First-principles data

## hydroxylated rutile SnO2(110), with 4.7 terminal OH and 4.7 bridging OH per nm², after replacing 7.0 OH per nm² by Cl, 1.29 nm² cell
HSE06//r2SCAN+rVV10 results
remark: sensitive to the slab's thickness
valence band maximum of the slab's upper half relative to vacuum: -7.66 eV
lowest unoccupied state in the upper half of the slab, referenced to the vacuum level: -6.04 eV